First-principles data

Compound & Space group & Functional & Result \\
\hline
Ca3Y5As4 & R-3m & GGA-PBEsol & D$_{calc}$ 4.01 g/cm³; density of states at the Fermi energy 0.56 per eV per atom \\
KCO3 & C2/c & GGA-PBEsol & D$_{calc}$ 2.11 g/cm³ \\
AcAl2H & P3m1 & r²SCAN & D$_{calc}$ 5.63 g/cm³; ΔE vs. competing phases 22 meV per atom; atomization energy per atom 3.74 eV atom⁻¹ \\
PbGeTe2 & R3m & r2SCAN+rVV10 & D$_{calc}$ 7.29 g/cm³; ΔE vs. competing phases 47 meV per atom; atomization energy per atom 3.27 eV atom⁻¹ \\